Simulation summary

Compound; Space group; Functional; Reflectance (450 nm) [%]; Reflectance (550 nm) [%]; Reflectance (633 nm) [%]; Reflectance (650 nm) [%]
SrPtAl9; P63/mmc; r2SCAN meta-GGA; 69; 65; 66; 65
BaCaZn4; Immm; r2SCAN meta-GGA; 56; 70; 72; 73
Mo5Ta6W; Immm; r2SCAN meta-GGA; 49; 49; 54; 55
AlAu4Cu5; P-1; r2SCAN meta-GGA; 49; 62; 78; 82